{"formula": "HfZr2O", "sg": "Pnna", "xc": "r2SCAN", "total magnetic moment per atom [μ_B/atom]": 0.00}
{"formula": "SiTeS", "sg": "Ima2", "xc": "HSE06+D3", "total magnetic moment per atom [μ_B/atom]": 0.00}
{"formula": "Y3PtAg2", "sg": "P-3m1", "xc": "r2SCAN", "total magnetic moment per atom [μ_B/atom]": 0.00}
{"formula": "Mg2B", "sg": "Fm-3m", "xc": "r2SCAN", "total magnetic moment per atom [μ_B/atom]": 0.00}
{"formula": "Sc5Zr3N8", "sg": "R-3m", "xc": "r2SCAN", "total magnetic moment per atom [μ_B/atom]": 0.00}
{"formula": "Gd4O4Se3", "sg": "Cm", "xc": "r2SCAN", "total magnetic moment per atom [μ_B/atom]": 0.00}
{"formula": "Bi2W2O9", "sg": "Pbcn", "xc": "r2SCAN+rVV10", "total magnetic moment per atom [μ_B/atom]": 0.00}
{"formula": "AgMgGaTe3", "sg": "Cm", "xc": "r2SCAN+rVV10", "total magnetic moment per atom [μ_B/atom]": 0.00}
{"formula": "ZnBe3O4", "sg": "I-42m", "xc": "r2SCAN", "total magnetic moment per atom [μ_B/atom]": 0.00}
{"formula": "CdAlBiTe", "sg": "Pca2_1", "xc": "r2SCAN+rVV10", "total magnetic moment per atom [μ_B/atom]": 0.00}
{"formula": "CaLu2Te4", "sg": "P2/m", "xc": "r2SCAN+rVV10", "total magnetic moment per atom [μ_B/atom]": 0.00}
{"formula": "ScMoO2", "sg": "C2/c", "xc": "r2SCAN+U", "total magnetic moment per atom [μ_B/atom]": 0.00}
{"formula": "K2TeS3 (potassium thiotellurite)", "sg": "P2_1/c", "xc": "r2SCAN", "total magnetic moment per atom [μ_B/atom]": 0.00}
{"formula": "Y4Zr3O12", "sg": "P1", "xc": "r2SCAN", "total magnetic moment per atom [μ_B/atom]": 0.00}
{"formula": "Ca3Rh4Sn4", "sg": "I-43m", "xc": "r2SCAN", "total magnetic moment per atom [μ_B/atom]": 0.00}
{"formula": "TiWB3", "sg": "Cmcm", "xc": "r2SCAN", "total magnetic moment per atom [μ_B/atom]": 0.00}